Cl5MnRb2 (space group P4/mmm)
functional: r²SCAN+U+rVV10
volume: 29.5 Å³ per atom

Y2Pt3Be2 (space group Pbam)
functional: r²SCAN
formation energy: -1.02 eV per atom

CoK3O4 (space group I-42m)
functional: r²SCAN
density: 2.77 g/cm³
energy above competing phases: 69 meV/atom
cohesive energy: 3.68 eV/atom

Mn4O5V (space group P21/m)
functional: r²SCAN+U
volume: 10.8 Å³ per atom

TiOF (space group P4/mmm), element: Li
functional: r²SCAN
calculated band gap once filled with Li: 0.00 eV

CsF3OV (space group P4bm)
functional: GGA-PBEsol
width of the frontier d band: 0.80 eV
strongest hopping in the frontier d bands: 0.102 eV
dimensions in which the strong hoppings join the ions: 2
spread of the frontier d orbitals' levels: 0.00 eV

CsRb2Au3Bi2 (space group R3m)
functional: r²SCAN+rVV10
shear modulus: 8 GPa
Young's modulus: 20 GPa

F3HfNb (space group Pmmm)
functional: r²SCAN
shear modulus: 28 GPa
Young's modulus: 75 GPa

PaIr2Ga (space group Pnma)
functional: r²SCAN
magnetic moment: 0.00 μB per atom

CaGaZn (space group P63/mmc)
functional: r²SCAN
density: 4.57 g/cm³
cohesive energy: 2.59 eV/atom
states at Fermi level: 0.42 per eV per atom

Br5NbXe (space group P-1)
functional: r²SCAN+rVV10
volume: 34.6 Å³ per atom

NaO3P (space group P31)
functional: HSE
calculated band gap: 6.90 eV